Ba6PtCu (Amm2) / r2SCAN, from the optical spectrum / free-carrier plasma energy 1.71 eV